Simulation summary

1. reaction CH4* → CH3* + H* on Al-terminated θ-CuAl2(001) precovered with 8.2 CH3 per nm², slab cell with a surface area of 1.46 nm²: harmonic transition-state theory on optB88-vdW//rev-vdW-DF2 (remark: the same calculation in rev-vdW-DF2 missed its lab check on clean surfaces' barriers; the surface itself rearranges) log10 of the forward rate constant in s⁻¹ (200 °C) -17.3, log10 of the forward rate constant in s⁻¹ (300 °C) -12.7, log10 of the forward rate constant in s⁻¹ (400 °C) -9.4, log10 of the reaction probability per collision from the gas (300 °C, if the layer doesn't block it) -23.8